DFT results

alpha-quartz silicon dioxide [P3221, No. 154], pair made of substitutional As on the Si site and substitutional P on the Si site, charge -1, spin 1/2, about C1 symmetry, nucleus: O with 1 Si at 1.58 Å and 1 As at 2.07 Å, 2.07 Å from the atom with the most spin by r2SCAN on HSE06 geometries (remark: this charge is never the stable one) → net spin on the atom (in its Voronoi cell) 0.056 electrons
monoclinic hafnium dioxide, pair made of substitutional F on the O site and interstitial H, charge +1, spin 1/2, on the O site with 3 Hf at a mean 2.08 Å, about C1 symmetry, nucleus: Hf with 7 O at 2.05 to 2.27 Å, 5.66 Å from the atom with the most spin by PBEsol on HSE06 geometries (remark: this charge is never the stable one) → net spin on the atom (in its Voronoi cell) 0.013 electrons
4H-silicon carbide, pair made of substitutional B on the Si site and a missing C atom, 4H polytype, charge 0, spin 1/2, on the hexagonal site of C and the quasi-cubic site of Si, about Cs symmetry, nucleus: Si with 4 C at 1.88 Å, 3.04 Å from the atom with the most spin, mean of 2 alike by DD-PBE0 on HSE06 geometries → net spin on the atom (in its Voronoi cell) 0.018 electrons
silicon, pair made of a substitutional In impurity and a substitutional In impurity, charge -1, spin 1/2, about D3d symmetry, nucleus: In with 3 Si at 2.51 Å and 1 In at 2.78 Å, part of the defect and with the most spin, mean of 2 alike by r2SCAN on HSE06 geometries → net spin on the atom (in its Voronoi cell) 0.241 electrons
monoclinic ZrO2 [P21/c], interstitial Zr, charge +1, spin 1/2, about C1 symmetry, nucleus: Zr with 7 O at 2.13 to 2.44 Å and 2 Zr at 2.57 to 2.76 Å, part of the defect and with the most spin by HSE06 → net spin on the atom (in its Voronoi cell) 0.338 electrons, net s spin on the atom (in its PAW sphere) 0.028 electrons, net p spin on the atom (in its PAW sphere) 0.008 electrons, net d spin on the atom (in its PAW sphere) 0.203 electrons, net f spin on the atom (in its PAW sphere) 0.001 electrons
beta-silicon nitride [P63/m, No. 176], substitutional Sb on the N site, charge +1, spin 1/2, on the N site with 3 Si at a mean 1.74 Å, about Cs symmetry, nucleus: Si with 4 N at 1.68 to 1.96 Å, 2.61 Å from the atom with the most spin by PBEsol on HSE06 geometries (remark: this charge is never the stable one) → net spin on the atom (in its Voronoi cell) 0.131 electrons
rutile stannic oxide, missing O atom, charge +1, spin 1/2, about C2v symmetry, nucleus: Sn with 6 O at 2.06 to 2.08 Å, 3.76 Å from the atom with the most spin, mean of 2 alike by HSE06 → net spin on the atom (in its Voronoi cell) 0.003 electrons, net s spin on the atom (in its PAW sphere) 0.004 electrons
zinc-blende Si0.5Ge0.5, pair made of a missing Ge atom and a missing Si atom, an ordered alloy, charge +1, spin 1/2, about Cs symmetry, nucleus: Ge with 3 Si at 2.38 to 2.40 Å, 6.11 Å from the atom with the most spin by r2SCAN on HSE06 geometries → net spin on the atom (in its Voronoi cell) 0.266 electrons
germanium, pair made of a lattice vacancy and interstitial O, at the measured lattice, charge -1, spin 1/2, about Cs symmetry, nucleus: Ge with 4 Ge at 2.45 to 2.49 Å, 4.3 Å from the atom with the most spin by r2SCAN on HSE06 geometries (remark: probably depends on the cell's size; sensitive to the k-mesh) → net spin on the atom (in its Voronoi cell) 0.035 electrons
cubic Y2O3 [Ia-3], F on O's site, charge 0, spin 1/2, about C1 symmetry, nucleus: Y with 6 O at 2.28 to 2.34 Å, 3.71 Å from the atom with the most spin by DD-PBE0 on HSE06 geometries (remark: this charge is never the stable one) → net spin on the atom (in its Voronoi cell) 0.114 electrons
hexagonal lanthanum(III) oxide [P-3m1, No. 164], missing La atom, charge 0, spin 1/2, about C1 symmetry, nucleus: O with 1 O at 1.33 Å and 5 La at 2.78 to 2.91 Å, 1.33 Å from the atom with the most spin by r2SCAN on HSE06 geometries (remark: a lower, rearranged state exists; the state is in doubt) → net spin on the atom (in its Voronoi cell) 0.367 electrons
bixbyite indium sesquioxide [Ia-3, No. 206], pair made of a missing In atom and a missing O atom, charge 0, spin 1/2, on the In site with 6 O at a mean 2.19 Å, about C1 symmetry, nucleus: In with 6 O at 2.13 to 2.25 Å, 2.25 Å from the atom with the most spin by r2SCAN on HSE06 geometries (remark: this charge is never the stable one) → net spin on the atom (in its Voronoi cell) -0.007 electrons